HgSe [Pm$\bar{3}$n] was studied in r²SCAN+rVV10, where its interband part of Im ε(ω) at a photon energy of 3 eV equals 4.2 and its interband part of Im ε(ω) at a photon energy of 5 eV equals 2.8.
Within DFT (r2SCAN), V3C [Cmcm] is found to have an interband part of Im ε(ω) at a photon energy of 3 eV of 21 and an interband part of Im ε(ω) at a photon energy of 5 eV of 11.
Within DFT (r2SCAN), AlGa$_5$ [Cmmm] is found to have an interband part of Im ε(ω) at a photon energy of 3 eV of 4.3 and an interband part of Im ε(ω) at a photon energy of 5 eV of 0.82.
Within DFT (r2SCAN), CuHfMoTi [F$\bar{4}$3m] is found to have an interband part of Im ε(ω) at a photon energy of 3 eV of 20 and an interband part of Im ε(ω) at a photon energy of 5 eV of 8.5.
Mn$_3$NiZr$_2$ [R$\bar{3}$m] was studied in DFT (r2SCAN), where its interband part of Im ε(ω) at a photon energy of 0.5 eV equals 40, its interband part of Im ε(ω) at a photon energy of 0.75 eV equals 45, its interband part of Im ε(ω) at a photon energy of 1 eV equals 45, its interband part of Im ε(ω) at a photon energy of 1.25 eV equals 35, its interband part of Im ε(ω) at a photon energy of 1.5 eV equals 28 and its interband part of Im ε(ω) at a photon energy of 2 eV equals 22.
Within DFT (r2SCAN), Ba3Mg4Ge4 [Immm] is found to have an interband part of Im ε(ω) at a photon energy of 3 eV of 20 and an interband part of Im ε(ω) at a photon energy of 5 eV of 6.0.
Within DFT (r2SCAN), Ba2AuGa4Al3 [P-4m2] is found to have an interband part of Im ε(ω) at a photon energy of 3 eV of 16 and an interband part of Im ε(ω) at a photon energy of 5 eV of 5.3.
Within r²SCAN+rVV10, La4Y3MgTe8 [R-3m] is found to have an interband part of Im ε(ω) at a photon energy of 0.5 eV of 28, an interband part of Im ε(ω) at a photon energy of 0.75 eV of 11, an interband part of Im ε(ω) at a photon energy of 1 eV of 5.3, an interband part of Im ε(ω) at a photon energy of 1.25 eV of 3.4, an interband part of Im ε(ω) at a photon energy of 1.5 eV of 3.5 and an interband part of Im ε(ω) at a photon energy of 2 eV of 3.8.
Within DFT (r2SCAN), Ag$_5$LaMg$_4$ [P4/mmm] is found to have an interband part of Im ε(ω) at a photon energy of 3 eV of 4.4 and an interband part of Im ε(ω) at a photon energy of 5 eV of 3.2.
Within DFT (r2SCAN), Ir$_6$NiV [Fmmm] is found to have an interband part of Im ε(ω) at a photon energy of 3 eV of 20 and an interband part of Im ε(ω) at a photon energy of 5 eV of 7.8.
Within DFT (r2SCAN), Ni$_5$Si$_2$Zr [Immm] is found to have an interband part of Im ε(ω) at a photon energy of 3 eV of 11 and an interband part of Im ε(ω) at a photon energy of 5 eV of 8.5.
N$_4$PdZr$_6$ [Cmcm] was studied in DFT (r2SCAN), where its interband part of Im ε(ω) at a photon energy of 0.5 eV equals 94, its interband part of Im ε(ω) at a photon energy of 0.75 eV equals 56, its interband part of Im ε(ω) at a photon energy of 1 eV equals 38, its interband part of Im ε(ω) at a photon energy of 1.25 eV equals 29, its interband part of Im ε(ω) at a photon energy of 1.5 eV equals 24 and its interband part of Im ε(ω) at a photon energy of 2 eV equals 17.
Within r²SCAN+rVV10, GeTeTi [P4/nmm] is found to have an interband part of Im ε(ω) at a photon energy of 3 eV of 17 and an interband part of Im ε(ω) at a photon energy of 5 eV of 9.4.
Within DFT (r2SCAN), Pd8Ge [I4/mmm] is found to have an interband part of Im ε(ω) at a photon energy of 3 eV of 11 and an interband part of Im ε(ω) at a photon energy of 5 eV of 5.5.
SrMgCuSi2 [I-4m2] was studied in DFT (r2SCAN), where its interband part of Im ε(ω) at a photon energy of 0.5 eV equals 6.1, its interband part of Im ε(ω) at a photon energy of 0.75 eV equals 8.8, its interband part of Im ε(ω) at a photon energy of 1 eV equals 7.3, its interband part of Im ε(ω) at a photon energy of 1.25 eV equals 9.0, its interband part of Im ε(ω) at a photon energy of 1.5 eV equals 14 and its interband part of Im ε(ω) at a photon energy of 2 eV equals 14.
Pd2PtSn2 [Cmc21] was studied in DFT (r2SCAN), where its interband part of Im ε(ω) at a photon energy of 0.5 eV equals 53, its interband part of Im ε(ω) at a photon energy of 0.75 eV equals 24, its interband part of Im ε(ω) at a photon energy of 1 eV equals 26, its interband part of Im ε(ω) at a photon energy of 1.25 eV equals 25, its interband part of Im ε(ω) at a photon energy of 1.5 eV equals 24 and its interband part of Im ε(ω) at a photon energy of 2 eV equals 20.